{"compound": "InAl2N3", "space_group": "No. 9", "system": "electrons", "method": "HSE06 with spin–orbit coupling", "Seebeck coefficient at 600 K (doping 1e+18 per cm³) [μV/K]": -411, "Seebeck coefficient at 600 K (doping 1e+19 per cm³) [μV/K]": -220, "Seebeck coefficient at 600 K (doping 1e+20 per cm³) [μV/K]": -74}
{"compound": "BiZnF5", "space_group": "No. 15", "system": "electrons", "method": "r2SCAN with spin–orbit coupling", "Seebeck coefficient at 600 K (doping 1e+18 per cm³) [μV/K]": -669, "Seebeck coefficient at 600 K (doping 1e+19 per cm³) [μV/K]": -471, "Seebeck coefficient at 600 K (doping 1e+20 per cm³) [μV/K]": -276, "Seebeck coefficient at 600 K (doping 1e+21 per cm³) [μV/K]": -102}
{"compound": "pentahydrite (MgSO4·5H2O)", "system": "holes", "method": "HSE06 with spin–orbit coupling", "remark": "The holes are so heavy that they may hop rather than move in bands, which the calculation assumes", "Seebeck coefficient at 600 K (doping 1e+18 per cm³) [μV/K]": 845, "Seebeck coefficient at 600 K (doping 1e+19 per cm³) [μV/K]": 647, "Seebeck coefficient at 600 K (doping 1e+20 per cm³) [μV/K]": 448, "Seebeck coefficient at 600 K (doping 1e+21 per cm³) [μV/K]": 250}
{"compound": "monoclinic distrontium silicate", "system": "electrons", "method": "HSE06 with spin–orbit coupling", "Seebeck coefficient at 600 K (doping 1e+18 per cm³) [μV/K]": -474, "Seebeck coefficient at 600 K (doping 1e+19 per cm³) [μV/K]": -279, "Seebeck coefficient at 600 K (doping 1e+20 per cm³) [μV/K]": -110}
{"compound": "Ti2ReB2", "space_group": "No. 127", "system": "electrons", "method": "HSE06 with spin–orbit coupling", "Seebeck coefficient at 600 K (doping 1e+18 per cm³) [μV/K]": 12, "Seebeck coefficient at 600 K (doping 1e+19 per cm³) [μV/K]": 12, "Seebeck coefficient at 600 K (doping 1e+20 per cm³) [μV/K]": 12, "Seebeck coefficient at 600 K (doping 1e+21 per cm³) [μV/K]": 10}
{"compound": "monoclinic GaAlO3", "system": "holes", "method": "r2SCAN with spin–orbit coupling", "Seebeck coefficient at 600 K (doping 1e+18 per cm³) [μV/K]": 798, "Seebeck coefficient at 600 K (doping 1e+19 per cm³) [μV/K]": 600, "Seebeck coefficient at 600 K (doping 1e+20 per cm³) [μV/K]": 402, "Seebeck coefficient at 600 K (doping 1e+21 per cm³) [μV/K]": 210}
{"compound": "Ba3Si2As4", "space_group": "No. 15", "system": "electrons", "method": "r2SCAN with spin–orbit coupling", "remark": "The undoped crystal's own electrons and holes change the coefficient by 10 μV/K or more up to 10¹⁸ per cm³ at 900 K, and the second set's often at heavier doping and lower temperature too. Those values hang on the gap, and on giving electrons and holes the same relaxation time. r2SCAN usually makes a gap too narrow. HSE06 gives these bands a gap of 1.32 eV", "Seebeck coefficient at 600 K (doping 1e+18 per cm³) [μV/K]": -538, "Seebeck coefficient at 600 K (doping 1e+19 per cm³) [μV/K]": -343, "Seebeck coefficient at 600 K (doping 1e+20 per cm³) [μV/K]": -175, "Seebeck coefficient at 600 K (doping 1e+21 per cm³) [μV/K]": -61}
{"compound": "FeGeS", "space_group": "No. 14", "system": "holes", "method": "r2SCAN with spin–orbit coupling", "remark": "The undoped crystal's own electrons and holes change the coefficient by 10 μV/K or more up to 10¹⁹ per cm³ at 600 K and up to 10²⁰ at 900 K, and the second set's often at heavier doping and lower temperature too. Those values, of which some even have their sign reversed, hang on the gap, and on giving electrons and holes the same relaxation time. r2SCAN usually makes a gap too narrow", "Seebeck coefficient at 600 K (doping 1e+18 per cm³) [μV/K]": -162, "Seebeck coefficient at 600 K (doping 1e+19 per cm³) [μV/K]": 248, "Seebeck coefficient at 600 K (doping 1e+20 per cm³) [μV/K]": 422, "Seebeck coefficient at 600 K (doping 1e+21 per cm³) [μV/K]": 232}